## tetragonal CsHg2P (#141)
MACE-MPA-0 (machine-learned potential) results
remark: doubtful: it relaxed to a cell whose proportions differ from the given one's by over 8%
formation energy: 0.06 eV per atom

## hexagonal AlSb (aluminum antimonide) (#194)
RPA@r2SCAN results
remark: doubtful: it includes the strain energy of another functional's geometry
formation energy: -0.07 eV per atom
lab value: AlSb (cubic, F-43m): formation enthalpy -50.2 kJ/mol (298 K)

## rhombohedral Mg3S2Se (#160)
r2SCAN meta-GGA results
formation energy: -1.59 eV per atom

## tetragonal USbSe (#129)
DFT (PBEsol) results
formation energy: -0.73 eV per atom

## rhombohedral Ge3PO4F3 (#146)
r2SCAN meta-GGA results
remark: doubtful: it includes the strain energy of another functional's geometry
formation energy: -2.02 eV per atom

## YIr3Si2 (P6/mmm)
HSE06 hybrid DFT results
formation energy: -1.11 eV per atom

## monoclinic SrO4 (strontium superoxide) (#10)
r2SCAN meta-GGA results
remark: doubtful: a missing or small moment may come from starting with too little spin, or none
formation energy: -1.01 eV per atom

## tetragonal Sr2MgBN3 (#123)
r2SCAN meta-GGA results
formation energy: -0.95 eV per atom

## BaAg2TiTeS2Se (P1)
SevenNet-l3i5 (machine-learned potential) results
formation energy: -0.97 eV per atom

## tetragonal Ti8Mn3Ag (#123)
optB88-vdW results
remark: doubtful: it includes the strain energy of another functional's geometry
formation energy: -0.17 eV per atom

## cubic perovskite strontium lithium hydride
SCAN results
formation energy: -0.61 eV per atom

## orthorhombic Ca2Hf2S3O3 (#42)
r2SCAN meta-GGA results
formation energy: -2.78 eV per atom

## hexagonal KGeBi (#186)
DFT (PBEsol) results
formation energy: -0.17 eV per atom

## tetragonal Co2Ag3Al3 (#123)
SOGGA results
remark: doubtful: it includes the strain energy of another functional's geometry
formation energy: -0.09 eV per atom

## hexagonal Fe6InGaB (#174), spins ferromagnetic
DFT (PBEsol) results
formation energy: -0.05 eV per atom

## monoclinic SnPtSSe3 (#6)
r2SCAN+D3(BJ) results
formation energy: -0.48 eV per atom

## tetragonal YSe2 (yttrium diselenide) (#136)
DFT (PBEsol) results
formation energy: -1.21 eV per atom

## Ti2MnF9 (P-3m1)
TM results
remark: doubtful: it includes the strain energy of another functional's geometry
formation energy: -3.18 eV per atom

## tetragonal MgTiZn (#129)
r2SCAN+rVV10 results
formation energy: -0.11 eV per atom

## Co7Ge (Fm-3m)
DFT (PBEsol) results
formation energy: -0.02 eV per atom

## tetragonal Hf2VIn (#123)
DFT-LDA results
remark: doubtful: it includes the strain energy of another functional's geometry
formation energy: -0.08 eV per atom

## Cs2Cu2CrTe4 (C2/m)
HSE06 hybrid DFT results
remark: doubtful: it includes the strain energy of another functional's geometry
formation energy: -0.64 eV per atom

## hexagonal HfZnGa (#194)
HSE06 hybrid DFT results
remark: doubtful: it includes the strain energy of another functional's geometry
formation energy: -0.42 eV per atom

## BaBiCuTe2Se (Cmc21)
r2SCAN meta-GGA results
formation energy: -0.88 eV per atom

## rhombohedral CsPbBr3 (cesium lead bromide) (#167)
DFT (PBEsol) results
formation energy: -1.42 eV per atom

## tetragonal Mn6C2O (#113)
r2SCAN meta-GGA results
formation energy: -0.34 eV per atom

## cubic Ti2Pt6B (#225)
DFT (PBEsol) results
formation energy: -0.59 eV per atom

## monoclinic CoPtRu6Si8 (#6)
DFT (PBEsol) results
formation energy: -0.64 eV per atom

## hexagonal NbS (niobium monosulfide) (#194), started as wurtzite
DFT (PBEsol) results
formation energy: -0.57 eV per atom

## triclinic ordered Zn0.4Cd0.2Hg0.4Se0.4Te0.6 (#1), P1 order with 59% unlike pairs
PET-OMAD-S (machine-learned potential) results
formation energy: -0.34 eV per atom

## orthorhombic Co2Ni3Si10 (#71)
r2SCAN meta-GGA results
formation energy: -0.42 eV per atom

## monoclinic Au2SiSe3 (#9)
HSE06 hybrid DFT results
remark: doubtful: it includes the strain energy of another functional's geometry
formation energy: -0.21 eV per atom